We ran DFT (r2SCAN) on a Ga atom (with a share of the trapped electrons; neighbours O at 1.84, 1.90 and 1.91 Å; nearest metal Ga at 2.47 Å; 1.73 Å from the defect) at an O vacancy (charge 0; the missing O was bonded to 3 Ga; nearest metals Ga at 1.4 Å, Ga at 1.7 Å, Ga at 2.1 Å, Ga at 3.1 Å and Ga at 3.6 Å) in amorphous In-Ga-O with In:Ga = 1:5 (remark: a learned potential made the glass) and found that its excess s-electron population in the atomic sphere over that of the same atom in the absence of the defect is 0.08.

When an In atom (with a share of the trapped electrons; neighbours O at 2.16, 2.24, 2.26, 2.48 and 2.49 Å; nearest metal Ga at 2.72 Å; 2.92 Å from the defect) at interstitial H (charge -1; as a hydroxyl; nearest metals Ga at 2.3 Å, Ga at 2.4 Å, In at 2.5 Å, Ga at 2.6 Å and In at 2.9 Å) in amorphous In-Ga-Zn oxide (In:Ga:Zn = 1:2:1) is calculated with DFT (r2SCAN) (remark: a learned potential made the glass; metals trap two of the electrons, and in HSE06 such forms are almost never as stable as charge +1; includes a lasting rearrangement of the glass), the excess s-electron population in the atomic sphere over that of the same atom in the absence of the defect is 0.10.